Calculated properties

Q: What does rev-vdW-DF2 give for the band of the O-H stretch of OH bonded to Hf (the 2nd highest in wavenumber of 3 such; one mode per cell) at the reacting site before the step Hf-O-H* + HfCl4 → Hf-O-HfCl3* + HCl (earlier: HfCl4 binds at O-H and loses Cl as HCl, then H2O replaces the grafted group's Cl with OH, releasing HCl (three times)) on SiO2(101) (α-cristobalite, 4.9 single silanols/nm²) (1.6 nm² cell)?
A: The mean internuclear distance r of the bonds taking part in the stretch is 0.969 Å.

Task: estimate the r2SCAN+rVV10 result for the band of the bend of NH bonded to two Si (the highest in wavenumber of 4 such; one mode per cell) at the reacting site after the step N-H* + Si(nPr)Cl3 → N-Si(nPr)Cl2* + HCl on β-Si3N4(0001) with 6.0 NH2/nm² and 6.0 NH/nm² (1.5 nm² cell) (remark: such values missed their lab check in r2SCAN+rVV10; the product may have lower forms).
Answer: harmonic wavenumber 1297 1/cm

Task: estimate the scalar-relativistic Hartree-Fock result for an isolated neutral Ag–Tl atom pair (lowest electronic state found, spin-unrestricted) (remark: unlike r2SCAN's).
Answer: number of unpaired electrons (nα − nβ) at r = 1.8 Å 2 and number of unpaired electrons (nα − nβ) at r = 2 Å 2

Q: What does rev-vdW-DF2//r2SCAN+rVV10 give for the reaction AsH3(g) → AsH2* + H* (dissociative adsorption) at two neighbouring atoms of a step's edge (bare Si and bare Si) on Si(001)-(2×1):H surface with SB steps of the nonrebonded type, bare only at the reaction site (4.73 nm² cell) (remark: not checked against measurements)?
A: The E_ads before reaction (negative = bound) is -0.70 eV and the reaction energy relative to the separated reactants is -2.56 eV.

Task: estimate the r2SCAN result for a pair made of F on the C site and C on the Si site in 4H-silicon carbide (space group P63mc) (4H polytype, charge +3, on the Si site with 4 C at 1.88 to 1.89 Å and the C site with 4 Si at 1.88 to 1.90 Å).
Answer: Si Bader charge averaged over 3 atoms located 3.8 Å from the center of the defect 2.71 e and C Bader charge averaged over 2 atoms located 4.0 Å from the center of the defect -2.73 e

Q: What does PBEsol on r2SCAN+rVV10 geometries give for Zr in place of Hf at the 180° domain wall on (010) in polar orthorhombic (Pca21) Hf0.5Zr0.5O2 (with the tetragonal pattern reversed and the polar layers in register, which is locally Pbca, cations ordered in planes that alternate along c, charge 0, defect at (0, 0, 0) of the non-polar parent's cell, one defect per 53 Å² of wall) (remark: not checked against measurements)?
A: The defect–domain-wall binding energy (positive = attractive) is 0.001 eV and the absolute difference in defect energy between the two domains is 0.000 eV.

Task: estimate the DD-PBE0 on HSE06 geometries result for Cr on Ga's site in InGaZnO4 (space group P2/m) (Ga and Zn ordered in rows, charge +1, spin 1, about Cs symmetry, nucleus: Zn with 4 O at 1.96 to 2.01 Å, 3.23 Å from the atom with the most spin, mean of 2 alike).
Answer: CQ(⁶⁷Zn) -7.24 MHz and N↑ − N↓ in the atom's Voronoi cell 0.003 electrons

Q: What does HSE06 ΔSCF on r2SCAN geometries give for a Zn atom (with a share of the trapped electrons; neighbours O at 2.02, 2.05 and 2.12 Å; nearest metal Ga at 2.34 Å; 1.62 Å from the defect) at an O vacancy (charge 0; the missing O was bonded to 1 Ga and 2 Zn; nearest metals Ga at 1.5 Å, Zn at 1.6 Å, Zn at 2.6 Å, Ga at 2.9 Å and Zn at 3.7 Å) in amorphous 1:3:6 indium-gallium-zinc oxide (remark: not checked against measurements; a learned potential made the glass; includes a lasting rearrangement of the glass)?
A: The Zn 2p core-level binding energy shift relative to the Zn average in the defect-free film is 0.00 eV.